When yttrium substituting for zirconium complexed with tantalum substituting for hafnium in ordered Hf₀.₅Zr₀.₅O₂ [No. 7] (polar orthorhombic phase, Hf and Zr in alternate (001) planes, charge +1, spin 1/2, about C1 symmetry, nucleus: Zr with 7 O at 1.98 to 2.32 Å, 3.1 Å from the atom with the most spin) is calculated with DD-PBE0 on HSE06 geometries (remark: a lower, rearranged state exists), the ⁹¹Zr nuclear quadrupole coupling constant (NQCC) is 30.3 MHz and the local spin population from Voronoi analysis is -0.006 electrons.
When zirconium substituting for aluminum complexed with hafnium substituting for aluminum in sapphire (Al₂O₃) (charge -1, spin 1/2, about C1 symmetry, nucleus: Zr with 6 O at 2.08 to 2.23 Å, part of the defect and with the most spin) is calculated with DD-PBE0 on HSE06 geometries (remark: not checked against measurements), the ⁹¹Zr nuclear quadrupole coupling constant (NQCC) is 30.6 MHz.
When titanium substituting for zirconium complexed with silicon substituting for zirconium in baddeleyite (ZrO₂) (charge -1, spin 1/2, about C1 symmetry, nucleus: Zr with 7 O at 2.07 to 2.25 Å, 3.37 Å from the atom with the most spin) is calculated with HSE06 (remark: not checked against measurements), the ⁹¹Zr nuclear quadrupole coupling constant (NQCC) is -25.5 MHz and the electric field gradient asymmetry parameter is 0.21.
We ran r2SCAN on HSE06 geometries on an oxygen self-interstitial complexed with zirconium substituting for silicon in quartz (SiO₂) [No. 154] (charge +1, spin 1/2, about C1 symmetry, nucleus: Zr with 6 O at 1.89 to 2.52 Å, part of the defect, 2.32 Å from the atom with the most spin) and found that its ⁹¹Zr nuclear quadrupole coupling constant (NQCC) is -64.7 MHz and its local spin population from Voronoi analysis is -0.005 electrons.
When the hydrogen interstitial complexed with the hydrogen interstitial in ZrSiO₄ [No. 141] (charge +1, spin 1/2, about C1 symmetry, nucleus: Zr with 8 O at 2.16 to 2.49 Å, with the most spin) is calculated with r2SCAN on HSE06 geometries (remark: not checked against measurements; this charge is never the stable one), the ⁹¹Zr nuclear quadrupole coupling constant (NQCC) is -52.4 MHz.
We ran DD-PBE0 on HSE06 geometries on the oxygen vacancy complexed with zirconium substituting for hafnium in monoclinic HfO₂ (charge -1, spin 1/2, on the O site with 4 Hf at a mean 2.20 Å, about C1 symmetry, nucleus: Zr with 6 O at 2.12 to 2.28 Å, part of the defect and with the most spin) (remark: not checked against measurements) and found that its ⁹¹Zr nuclear quadrupole coupling constant (NQCC) is -24.8 MHz.
We ran HSE06 on zirconium substituting for yttrium complexed with germanium substituting for yttrium in cubic Y₂O₃ [No. 206] (charge +1, spin 1/2, on the Y site with 6 O at a mean 2.28 Å and the Y site with 6 O at a mean 2.28 Å, about C1 symmetry, nucleus: Zr with 6 O at 2.00 to 2.21 Å, part of the defect, 3.87 Å from the atom with the most spin) (remark: this charge is never the stable one) and found that its ⁹¹Zr nuclear quadrupole coupling constant (NQCC) is -43.3 MHz, its electric field gradient asymmetry parameter is 0.55, its local spin population from Voronoi analysis is 0.005 electrons and its d contribution to the site's PAW-sphere spin magnetisation is 0.004 electrons.
When an oxygen self-interstitial complexed with zirconium substituting for indium in bixbyite In₂O₃ [No. 206] (charge 0, spin 1/2, on the In site with 6 O at a mean 2.19 Å, about C1 symmetry, nucleus: Zr with 7 O at 2.01 to 2.23 Å, part of the defect, 2.01 Å from the atom with the most spin) is calculated with DD-PBE0 on HSE06 geometries (remark: this charge is never the stable one), the ⁹¹Zr nuclear quadrupole coupling constant (NQCC) is 41.7 MHz and the local spin population from Voronoi analysis is -0.021 electrons.